First-principles data

According to DFT-PBEsol, an adsorbed W monomer on Rh(111) stretched biaxially by 3% (remark: not checked against measurements) has an adatom migration barrier for hopping in the most favorable direction of 0.474 eV. According to r2SCAN+rVV10, a single Ga adatom on bare GaAs(110) (remark: this method missed its lab check on barriers) has an adatom migration barrier for hopping in the most favorable direction of 0.144 eV and an adatom migration barrier for hopping in the second most favorable direction of 0.590 eV. According to HSE06//r2SCAN+rVV10, a single Ag adatom on monolayer MoS2 under 1.5% of biaxial tension (remark: the same calculation in r2SCAN+rVV10 missed its lab check on barriers) has an adatom migration barrier for hopping in the most favorable direction of 0.045 eV. According to RPBE, a single W adatom on Ta(110) with Ag in a quarter of its top layer (remark: not checked against measurements; the added element's arrangement is assumed) has an adatom migration barrier for hopping in the most favorable direction of 1.363 eV. According to r2SCAN+rVV10, an individual B atom on the (100) surface of Ir (remark: this method missed its lab check on barriers) has an adatom migration barrier for hopping in the most favorable direction of 1.744 eV. According to HSE06//r2SCAN+rVV10, a single Mn adatom on monolayer h-BN under 1.5% of biaxial tension (remark: the same calculation in r2SCAN+rVV10 missed its lab check on barriers; a barrier under about 0.01 eV isn't resolved) has an adatom migration barrier for hopping in the most favorable direction of 0.002 eV. According to RPBE, a single H adatom on Au(111) (remark: the same calculation in r2SCAN+rVV10 missed its lab check on barriers) has an adatom migration barrier for hopping in the most favorable direction of 0.036 eV. According to RPBE, a single W adatom on Ge-substituted Ru(0001) (Ge in 1/4 of the top layer) (remark: not checked against measurements; the added element's arrangement is assumed) has an adatom migration barrier for hopping in the most favorable direction of 0.754 eV and an adatom–substrate atom exchange barrier of 0.936 eV. At the RPBE level, an individual Si atom on the (111) surface of Pt (remark: the same calculation in r2SCAN+rVV10 missed its lab check on barriers) shows an adatom migration barrier for hopping in the most favorable direction of 0.329 eV. At the r2SCAN+rVV10 level, an individual N atom on the (100) surface of Ni (remark: this method missed its lab check on barriers) shows an adatom migration barrier for hopping in the most favorable direction of 1.630 eV. At the r2SCAN+rVV10 level, a single aluminum adatom on the fluorine-terminated (111) surface of silicon (one fluorine atom per top-layer atom) (remark: this method missed its lab check on barriers; may depend on the cell and k-mesh; an idealized termination) shows an adatom migration barrier for hopping in the most favorable direction of 0.032 eV. At the r2SCAN+rVV10 level, a single Nb adatom on θ-TaN(0001), with a full layer of NH in the places of the next N (remark: this method missed its lab check on barriers; the adatom is metastable, as it's lower once it enters or rearranges the surface; it has partly or wholly broken a bond of the surface; the program warned about an electronic state; the slab's magnetism may be an artefact; an idealized termination) shows an adatom migration barrier for hopping in the most favorable direction of 2.063 eV. At the RPBE level, an adsorbed Ta monomer on Co(0001) stretched biaxially by 1.5% (remark: not checked against measurements) shows an adatom migration barrier for hopping in the most favorable direction of 0.291 eV. According to r2SCAN+rVV10, a single Co adatom on Mg-substituted Mo(110) (Mg in 1/4 of the top layer) (remark: not checked against measurements; functionals disagree on its spin; the added element's arrangement is assumed) has an adatom migration barrier for hopping in the most favorable direction of 1.021 eV. At the RPBE level, an individual Ga atom on the (100) surface of Pd (remark: the same calculation in r2SCAN+rVV10 missed its lab check on barriers; the slab's magnetism may be an artefact) shows an adatom migration barrier for hopping in the most favorable direction of 0.777 eV and an adatom–substrate atom exchange barrier of 0.590 eV. At the HSE06//r2SCAN+rVV10 level, an isolated Re atom adsorbed on the basal plane of single-layer 1T-HfS2 (remark: the same calculation in r2SCAN+rVV10 missed its lab check on barriers) shows an adatom migration barrier for hopping in the most favorable direction of 0.751 eV. At the HSE06//r2SCAN+rVV10 level, a single Mg adatom on 4H-SiC(0001), with one H on each top Si atom (remark: the same calculation in r2SCAN+rVV10 missed its lab check on barriers; a barrier under about 0.01 eV isn't resolved) shows an adatom migration barrier for hopping in the most favorable direction of 0.004 eV. According to r2SCAN+rVV10, an individual Ge atom on the (0001) surface of Hf (remark: this method missed its lab check on barriers; the slab's magnetism may be an artefact) has an adatom migration barrier for hopping in the most favorable direction of 0.321 eV. According to RPBE, a single Co adatom on Mn-substituted Al(111) (Mn in 1/4 of the top layer) (remark: not checked against measurements; a lower route may have been missed; a lower site may have been missed; the adatom is metastable, as it's lower once it enters or rearranges the surface; the adatom is partly embedded, or the surface buckles under it; functionals disagree on its spin; the added element's arrangement is assumed) has an adatom migration barrier for hopping in the most favorable direction of 1.113 eV and an adatom–substrate atom exchange barrier of 0.164 eV. At the r2SCAN+rVV10 level, an individual W atom on the (100) surface of Fe (remark: this method missed its lab check on barriers) shows an adatom migration barrier for hopping in the most favorable direction of 0.484 eV and an adatom–substrate atom exchange barrier of 0.530 eV. According to rev-vdW-DF2, an isolated Pb atom adsorbed on the basal plane of single-layer 1T-ZrS2 (remark: the same calculation in r2SCAN+rVV10 missed its lab check on barriers) has an adatom migration barrier for hopping in the most favorable direction of 0.381 eV. At the rev-vdW-DF2 level, an isolated Zr atom adsorbed on the bare (10-10) facet of wurtzite ZnO (remark: the same calculation in r2SCAN+rVV10 missed its lab check on barriers; the adatom is metastable, as it's lower once it enters or rearranges the surface; it may sink or react before it hops; assumes that the spin changes freely along the path) shows an adatom migration barrier for hopping in the most favorable direction of 1.518 eV. At the r2SCAN+rVV10 level, a single Co adatom on Ag(100) (remark: this method missed its lab check on barriers) shows an adatom migration barrier for hopping in the most favorable direction of 0.689 eV and an adatom–substrate atom exchange barrier of 0.490 eV. At the r2SCAN+rVV10 level, a Pb monomer on bare InP(110) (remark: this method missed its lab check on barriers) shows an adatom migration barrier for hopping in the most favorable direction of 0.423 eV and an adatom migration barrier for hopping in the second most favorable direction of 0.956 eV.